Simulation summary

Crystal & Symmetry & System & Functional & E$_{vac}$ − E$_{F}$ [eV] \\
\hline
AcCu & Pnma & (101) surface & r²SCAN & 2.4 \\
Ba3Al2Si2 & Immm & (001) surface & GGA-PBE & 1.8 \\
PdTlPbBi & Cmc21 & (100) surface & r²SCAN+rVV10 & 3.8 \\
CaCu$_{2}$(0 1 1) surface & Imma & - & GGA-PBE & 2.7 \\
Hf2Sb & I4/mmm & (001) surface & r²SCAN+rVV10 & 4.5 \\
La$_{2}$In(11$\bar{2}$0) surface & P6$_{3}$/mmc & - & r²SCAN+rVV10 & 3.2 \\
Th3CN2 & P-3m1 & (01-12) surface & GGA-PBE & 2.0 \\
ScBeSi(1 1 0) surface & I4$_{1}$md & - & r²SCAN & 4.1 \\
Th$_{2}$Zn(1 0 1) surface & I4/mcm & - & GGA-PBE & 3.3 \\
Zr$_{3}$Mo$_{2}$Ga$_{4}$(11$\bar{2}$2) surface & P6$_{3}$/mcm & - & r²SCAN & 4.2 \\
ScTiRu$_{2}$(1 1 0) surface & Fm$\bar{3}$m & - & r²SCAN+rVV10 & 4.3 \\
TiIrGe(1 0 0) surface & Pnma & - & r²SCAN & 3.5 \\
HfZr(1 0 0) surface & Pmma & - & r²SCAN+rVV10 & 4.4 \\
La2Sb & I4/mmm & (112) surface & GGA-PBE & 2.9 \\
Li$_{3}$Te$_{2}$(1 0 2) surface & P4/nmm & - & r²SCAN & 4.0 \\
CsBa$_{2}$PtAg$_{4}$(01$\bar{1}$8) surface & R$\bar{3}$m & - & r²SCAN & 2.7 \\
Yb$_{2}$Pd$_{2}$Cd(2 0 1) surface & P4/mbm & - & r²SCAN & 3.3 \\
BaPdHg(10$\bar{1}$2) surface & P6$_{3}$/mmc & - & r²SCAN & 2.5 \\
AcS(11$\bar{2}$0) surface & P$\bar{6}$m2 & - & r²SCAN+rVV10 & 2.8 \\
RbIr$_{2}$Ge$_{2}$(0 0 1) surface & I4/mmm & - & r²SCAN & 1.5 \\
PdGe2Te3Se & R-3m & (0001) surface & r²SCAN & 5.5 \\
Pd3Pb & Pm-3m & (211) surface & r²SCAN & 4.4 \\
BaCu$_{2}$(10$\bar{1}$1) surface & P6/mmm & - & GGA-PBE & 2.7 \\
LiPt2Al & Fm-3m & (110) surface & r²SCAN & 4.5 \\
PdAgAu & Imm2 & (110) surface & r²SCAN & 5.0 \\
AcPd$_{2}$Si$_{2}$(1 0 3) surface & I4/mmm & - & r²SCAN & 3.5 \\
YbPtBi(1 1 0) surface & F$\bar{4}$3m & - & r²SCAN+rVV10 & 3.8 \\
sudburyite (PdSb) & P63/mmc & (10-11) surface & r²SCAN+rVV10 & 4.7 \\
BaAgBi(10$\bar{1}$1) surface & P6$_{3}$/mmc & - & GGA-PBE & 2.7 \\
RaPdTl(1 0 $\bar{1}$) surface & C2/m & - & r²SCAN & 2.2 \\
LiCu$_{2}$P$_{2}$(1 0 1) surface & I4/mmm & - & r²SCAN+rVV10 & 3.7 \\
Th2CN & I41/amd & (101) surface & r²SCAN & 1.8 \\